DFT results

According to r2SCAN+U and HSE06, SrMn2(PO4)2 in P-1 has a strongest infrared line of 979 cm-1, a strongest infrared line's intensity of 967 km/mol, a total infrared intensity of 8250 km/mol and a highest polar longitudinal frequency of 1177 cm-1.